Simulation summary

With r²SCAN, we obtain for Y5Ge2O12 in C2/m a wavenumber of the lowest-lying optical phonon at the Brillouin zone centre (negative if imaginary) of 123.4 1/cm.

With r²SCAN, we obtain for SeZn in R3m a wavenumber of the lowest-lying optical phonon at the Brillouin zone centre (negative if imaginary) of 33.35 1/cm, a mean high-frequency relative permittivity of 6.369 and an orientationally averaged refractive index in the long-wavelength limit of 2.524. Experiment gives SeZn (F-43m) an electronic permittivity of 5.7. Experiment gives SeZn (zincblende, F-43m) a refractive index of 2.66 (wavelength within 546-633 nm).

With PET-OMAD-S (machine-learned potential), we obtain for As<sub>2</sub>S<sub>5</sub>SeSn<sub>3</sub> in P1 (+1% biaxial strain in the (010) plane) a wavenumber of the lowest-lying optical phonon at the Brillouin zone centre (negative if imaginary) of 29.95 1/cm.

Calculations on Hg<sub>3</sub>MgSTe<sub>3</sub> in Amm2 with r²SCAN yield a wavenumber of the lowest-lying optical phonon at the Brillouin zone centre (negative if imaginary) of 15.18 1/cm.

Calculations on CuMoRuW in Pmm2 with MACE-MPA-0 (machine-learned potential) yield a wavenumber of the lowest-lying optical phonon at the Brillouin zone centre (negative if imaginary) of 57.53 1/cm.

With GGA-PBEsol, we obtain for MoTa<sub>2</sub>W in P4mm a wavenumber of the lowest-lying optical phonon at the Brillouin zone centre (negative if imaginary) of 121.3 1/cm, a phonon-limited in-plane resistivity ρ<sub>ab</sub> at 300 K of 4.951 μΩ cm, a phonon-induced electrical resistivity in the c direction at 300 K of 5.504 μΩ cm, an EPC constant λ of 0.279 and an electron mean free path λ (300 K) of 14.87 nm.

With HSE06, we obtain for MgScSn<sub>2</sub> in P4/mmm a wavenumber of the lowest-lying optical phonon at the Brillouin zone centre (negative if imaginary) of 97.96 1/cm.

With GGA-PBEsol, we obtain for Br<sub>4</sub>Cs<sub>2</sub>I<sub>2</sub>MnSr in I4/mmm a wavenumber of the lowest-lying optical phonon at the Brillouin zone centre (negative if imaginary) of -27.99 1/cm.

With r²SCAN, we obtain for AlCu<sub>2</sub>Ni<sub>2</sub> in I4/mmm (+1% biaxial strain in the (001) plane) a wavenumber of the lowest-lying optical phonon at the Brillouin zone centre (negative if imaginary) of 164.6 1/cm.

With r2SCAN+D3(BJ)-ATM, we obtain for Br<sub>2</sub>CdClNa in P2<sub>1</sub>/m a wavenumber of the lowest-lying optical phonon at the Brillouin zone centre (negative if imaginary) of 43.89 1/cm, a mean high-frequency relative permittivity of 3.203 and an orientationally averaged refractive index in the long-wavelength limit of 1.790.

Calculations on stibnite Sb2S3 in Pnma with PET-MAD-S 1.6+D3(BJ) (machine-learned potential) yield a wavenumber of the lowest-lying optical phonon at the Brillouin zone centre (negative if imaginary) of 26.69 1/cm.

Calculations on CdI2-type S<sub>2</sub>Si with rev-vdW-DF2 yield a wavenumber of the lowest-lying optical phonon at the Brillouin zone centre (negative if imaginary) of 229.1 1/cm, an average κ<sub>L</sub> at 300 K of 22.38 W/m·K, a basal-plane (⊥ c) lattice thermal conductivity at T = 300 K of 32.17 W/m·K, a κ<sub>L</sub>,c(300 K) of 2.785 W/m·K and an isotropic average of the lattice thermal conductivity tensor at 300 K in the absence of isotopic disorder of 22.67 W/m·K.

With rev-vdW-DF2, we obtain for L12 Ag3Mg in Pm-3m a wavenumber of the lowest-lying optical phonon at the Brillouin zone centre (negative if imaginary) of 100.6 1/cm.

Calculations on Ga2SbP in I-42d with r²SCAN yield a wavenumber of the lowest-lying optical phonon at the Brillouin zone centre (negative if imaginary) of 74.99 1/cm.

With SG4, we obtain for AgLiO<sub>4</sub>Sr<sub>2</sub> in P4/mmm a wavenumber of the lowest-lying optical phonon at the Brillouin zone centre (negative if imaginary) of 98.93 1/cm.

With r²SCAN, we obtain for Cr<sub>3</sub>Rh in Pm-3m a wavenumber of the lowest-lying optical phonon at the Brillouin zone centre (negative if imaginary) of 159.6 1/cm.

Calculations on Cs2Li2SnO4 in C2/m (on the lattice of Rb2Li2SnO4) with GGA-PBEsol yield a wavenumber of the lowest-lying optical phonon at the Brillouin zone centre (negative if imaginary) of 68.86 1/cm, a mean high-frequency relative permittivity of 4.226 and an orientationally averaged refractive index in the long-wavelength limit of 2.056.

With PET-OMAD-S (machine-learned potential), we obtain for Al4P2AsSb in Amm2 a wavenumber of the lowest-lying optical phonon at the Brillouin zone centre (negative if imaginary) of 55.68 1/cm.

Calculations on AuCuNi<sub>2</sub> in P4/mmm with GGA-PBEsol yield a wavenumber of the lowest-lying optical phonon at the Brillouin zone centre (negative if imaginary) of 136.2 1/cm.

With WC, we obtain for SSc<sub>2</sub> in P-3m1 (+3.6% uniaxial strain along [1-100], other dimensions held) a wavenumber of the lowest-lying optical phonon at the Brillouin zone centre (negative if imaginary) of 167.4 1/cm.

Calculations on LiPRuZr in F-43m with PET-OMAD-S (machine-learned potential) yield a wavenumber of the lowest-lying optical phonon at the Brillouin zone centre (negative if imaginary) of 189.8 1/cm, an average κ<sub>L</sub> at 300 K of 4.630 W/m·K and an isotropic average of the lattice thermal conductivity tensor at 300 K in the absence of isotopic disorder of 4.699 W/m·K.

Calculations on Al<sub>2</sub>Ga<sub>2</sub>NSb<sub>3</sub> in Cm with PET-OMat-S (machine-learned potential) yield a wavenumber of the lowest-lying optical phonon at the Brillouin zone centre (negative if imaginary) of 38.09 1/cm.

Calculations on KO in P6<sub>3</sub>/mmc with r²SCAN yield a wavenumber of the lowest-lying optical phonon at the Brillouin zone centre (negative if imaginary) of 76.30 1/cm, a mean high-frequency relative permittivity of 2.499, an orientationally averaged refractive index in the long-wavelength limit of 1.581 and a birefringence Δn (n<sub>e</sub> − n<sub>o</sub>) of 0.068.

Calculations on F<sub>6</sub>LiNb in Fm-3m with GGA-PBEsol (remark: doubtful: two programs disagree under PBEsol) yield a wavenumber of the lowest-lying optical phonon at the Brillouin zone centre (negative if imaginary) of -26.62 1/cm.

With PET-OMat-S+D3(BJ) (machine-learned potential), we obtain for Cd<sub>3</sub>Te<sub>4</sub>Zn in Amm2 (-3% uniaxial strain along [100]) a wavenumber of the lowest-lying optical phonon at the Brillouin zone centre (negative if imaginary) of 18.18 1/cm.

With HSE06, we obtain for Al<sub>2</sub>AsGa<sub>3</sub>Sb<sub>4</sub> in Imm2 (-0.75% uniaxial strain along [010]) a wavenumber of the lowest-lying optical phonon at the Brillouin zone centre (negative if imaginary) of 49.18 1/cm.

Calculations on C15 Cr<sub>2</sub>Ti with MACE-MPA-0 (machine-learned potential) yield a wavenumber of the lowest-lying optical phonon at the Brillouin zone centre (negative if imaginary) of 177.6 1/cm.

With Stillinger-Weber (force field), we obtain for Cd<sub>3</sub>Se<sub>3</sub>TeZn in Cm (+1.5% uniaxial strain along [100], other dimensions held) a wavenumber of the lowest-lying optical phonon at the Brillouin zone centre (negative if imaginary) of 65.21 1/cm.

With r²SCAN, we obtain for Fe<sub>2</sub>MnNi in I4/mmm (remark: doubtful: it relaxed to a cell whose proportions differ from the given one's by over 8%) a wavenumber of the lowest-lying optical phonon at the Brillouin zone centre (negative if imaginary) of 174.4 1/cm.

Calculations on Se<sub>8</sub>Si<sub>2</sub>TaY in I-4m2 with MACE-MPA-0 (machine-learned potential) yield a wavenumber of the lowest-lying optical phonon at the Brillouin zone centre (negative if imaginary) of -39.68 1/cm.

With GGA-PBEsol, we obtain for CoFeGaV in F-43m (-0.8% biaxial strain in the (001) plane) a wavenumber of the lowest-lying optical phonon at the Brillouin zone centre (negative if imaginary) of 203.3 1/cm.

With PET-OMAD-S (machine-learned potential), we obtain for IrSnTe<sub>4</sub> in C2/m (+3% uniaxial strain along [001]) a wavenumber of the lowest-lying optical phonon at the Brillouin zone centre (negative if imaginary) of 54.36 1/cm.